{"formula": "zinc-blende GaAs", "experiment": "density = 5.316 g/cm³ (zincblende, 300 K), cohesive energy = 3.26 eV per atom (bulk 3D crystal)", "xc": "r2SCAN+rVV10", "density ρ [g/cc]": 5.34, "E_hull (compound itself excluded from the hull) [meV atom⁻¹]": -441, "crystal binding energy relative to isolated atoms [eV per atom]": 3.49}
{"formula": "Ga3Ir2Ru2Hf", "sg": "P-4m2, #115", "xc": "r2SCAN+rVV10", "bulk modulus B0 [GPa]": 242}